Computed values

compound & space group & method & remark & mean electronic relative permittivity & long-wavelength refractive index (mean over directions) \\
\hline
rhombohedral CdGaPSe & R3m & DFT-PBEsol & doubtful & 10.39 & 3.223 \\